Simulation summary

When the (10-10) surface of Ba2SrSb2 in P-3m1 (9.9 Å film) is calculated with TASK, the calculated smallest direct gap is 1.085 eV.

We ran BEEF-vdW on a neutral oxygen interstitial defect in AgKSiF6 in P312 (27-site supercell, all Δμ = 0 relative to the elemental phases) and found that its formation energy E_f is 1.94 eV.

We ran HSE06 on BiSnZnSb in Cc (remark: doubtful: it includes the strain energy of another functional's geometry) and found that its formation energy from the elements is -0.04 eV atom⁻¹.

We ran LDA on the (11-20) surface of Al3AgNi2 in P3m1 (thickness t = 8.3 Å) and found that its workfunction is 4.40 eV.

When BeCdSe2 in Pmc21 is calculated with PBEsol, the formation energy from the elements is -0.64 eV atom⁻¹.

We ran N12-SX on the (100) surface of Pb4S3Se in P2_1/m (thickness t = 7.9 Å) and found that its EA is 2.91 eV.

We ran HSE03 on La4AsPTe2 in Pmm2 and found that its average volume per atom is 31.2 Å³/atom.

When the (100) surface of Pd8SbP2 in C2/m (thickness t = 3.5 Å) is calculated with r2SCAN, the density of states within about 0.2 eV of the Fermi energy is 0.759 states/eV per atom.

We ran MACE-MPA-0 (machine-learned potential) on Ba2Ga3Al4Si in P-4m2 and found that its average volume per atom is 22.9 Å³/atom.

When Al4Ag3CuCo2 in Amm2 is calculated with PBEsol, the average volume per atom is 14.5 Å³/atom.

When TlLi2ICl2 in I-42m is calculated with mBEEF, the calculated band-gap energy is 3.74 eV.

We ran HSE06 on mercury replacing sodium in TlNaO2 in I4_1/amd (1 in every 8 substituted) (remark: doubtful: it includes the strain energy of another functional's geometry) and found that its substitutional energy is 3.24 eV.

We ran DD-r2SCANH on calcium replacing indium in rh-In2O3 (1 in every 16 substituted) and found that its calculated energy gap between occupied and unoccupied states is 0.000 eV, its cell spin magnetic moment is 1 Bohr magnetons and its highest spin moment of any atom is 0.121 Bohr magnetons.

When Mn substituting for Ru in Mg2RuH4 in Cmcm (1 in 8) is calculated with r2SCAN+rVV10, the cell spin magnetic moment is 1 Bohr magnetons and the highest spin moment of any atom is 0.848 Bohr magnetons.

We ran HSE06 on a (100)-oriented film of SnPtSe (about 9 Å thick, with germanium in place of the outermost tin) and found that its calculated smallest direct gap is 0.574 eV.

We ran SOGGA on Ge substituting for Ga (10-fold site) in BaZn2Ga6 in P4/mmm (1 in 24) and found that its density of states within about 0.4 eV of the Fermi energy is 0.342 states/eV per atom.

When zinc replacing gallium in BaSbGaS4 in P2_1/m (1 in every 4 substituted) is calculated with r2SCAN (remark: doubtful: it includes the strain energy of another functional's geometry), the substitutional energy is 1.62 eV.

We ran r2SCAN on the (11-20) surface of Sn4AuNi2 in R-3m (thickness t = 8.4 Å) and found that its E_surf is 0.91 J m⁻².

We ran PBEsol+DMFT on tungsten replacing molybdenum in MoCu2Se4 in I-42m (1 in every 5 substituted) and found that its largest screened d-shell local moment in the paramagnetic phase is 0.005 Bohr magnetons and its largest instantaneous d-shell magnetic moment is 1.754 Bohr magnetons.

When arsenic replacing selenium in AlInCu2S2Se2 in C2 (1 in every 10 substituted) is calculated with mBEEF, the cell spin magnetic moment is 0.998 Bohr magnetons and the highest spin moment of any atom is 0.161 Bohr magnetons.

We ran HSE06 on the (010) surface of PtAuGa2 in Pmc21 (12.7 Å film) and found that its calculated band-gap energy is 0.00 eV.

We ran r2SCAN on FeSc3C3 in Cmcm and found that its density of states within about 0.4 eV of the Fermi energy is 0.481 states/eV per atom, its electron spin polarization in an energy window around EF is 5.22 % and its highest spin moment of any atom is 1.094 Bohr magnetons.

We ran SCAN+rVV10 on strontium replacing bismuth (site 3 of 3) in tsumoite (BiTe) (1 in every 18 substituted) (remark: doubtful: it includes the strain energy of another functional's geometry) and found that its substitutional energy is -0.87 eV.

We ran MACE-MPA-0 (machine-learned potential) on CrVTa2 in P4/mmm and found that its elastic constant C44 is 54.22 GPa, its mixing enthalpy with respect to P4/mmm V3Cr and P4/mmm Ta3Cr is 3.979 meV/atom, its Poisson's ratio (Hill) is 0.348, its polycrystalline longitudinal elastic wave velocity vl is 4.908 km/s, its shear sound speed (polycrystalline) is 2.367 km/s and its Debye temperature derived from elastic moduli is 318.6 K.